[r²SCAN-D4//ωB97X-D3(BJ)] gaseous SbMe2(NHtBu), name: (tert-butylamido)dimethylantimony (remark: not checked against measurements; the ion is at best metastable): AEA = -0.49 eV, E(neutral) − E(anion) at the anion's equilibrium geometry = 0.84 eV
[ωB97M-V//ωB97X-D3(BJ)] gaseous Hf(NMe2)2(OAc), name: (acetato)bis(dimethylamido)hafnium (remark: not checked against measurements): AEA = 0.31 eV
[B2GP-PLYP-D3(BJ)//ωB97X-D3(BJ)] gaseous Mo(CO)5(PMe3), name: pentacarbonyl(trimethylphosphine)molybdenum (remark: not checked against measurements): adiabatic EA (anion relaxes to weakly associated fragments) = -0.02 eV, VDE (anion optimizes to a loose complex of fragments) = 2.19 eV
[CCSD(T)//ωB97X-D3(BJ)] gaseous Ir(acac), name: (acetylacetonato)iridium (remark: not checked against measurements; a ground state's spin is unsure): AEA = 0.73 eV
[ωB97M-V//ωB97X-D3(BJ)] gaseous MoCl4(OSiMe3), name: tetrachloro(trimethylsiloxo)molybdenum (remark: not checked against measurements): AEA = 3.67 eV